Simulation summary

We ran transition-state theory on r²SCAN+rVV10 (no better than guessing on published processes) on the initial uptake of RuO4 after the inhibitor N,N-dimethylaniline (100 Pa; a full layer wherever it stays) on bare Ru(0001) versus methylated amorphous SiO₂ (a model of SiOCH), with 2.8 Si-CH₃ and 1.4 OH per nm² (precursor at 10 Pa) (remark: this method missed its lab check on sticking probabilities; first steps on ideal surfaces, not a film's selectivity; one patch of a glass that a learned potential made; the slab may have a lower form; this approach missed its lab check on selectivity; uptake on Ru(0001) may be too high; uptake on SiOCH may be too low) and found that its log10[uptake rate on Ru(0001) / uptake rate on SiOCH] at 150 °C is 13.2, its log10[uptake rate on Ru(0001) / uptake rate on SiOCH] at 250 °C is 11.5 and its log10[uptake rate on Ru(0001) / uptake rate on SiOCH] at 350 °C is 10.2.